Simulation summary

Crystal & Case & Theory & Remark & Standard deviation of the whole ESR pattern from In, Ga and H hyperfine splittings [mT] & Standard deviation of the whole ESR pattern from In, Ga and H hyperfine splittings (without the nucleus that adds most) [mT] & Participation ratio of the spin (as a share of a cell of about 150 atoms) \\
\hline
amorphous In-Ga-Zn oxide (In:Ga:Zn = 1:3:6) & O vacancy holding one H (charge 0; as H on metal; the missing O was bonded to 1 Ga and 3 Zn; nearest metals Ga at 1.8 Å, Zn at 1.9 Å, Zn at 2.4 Å, Zn at 2.7 Å and Ga at 2.9 Å) & LAK on r2SCAN geometries & not checked against measurements; a learned potential made the glass; it may ionize in a larger cell; this form is never the stable one in HSE06 & 67.8 & 41.0 & 0.059 \\